Calculated properties

[r2SCAN+rVV10] As2Se3 (space group C2/m), interstitial K (remark: this charge state isn't settled): minimum K–Se interatomic distance in charge state +1 = 2.91 angstrom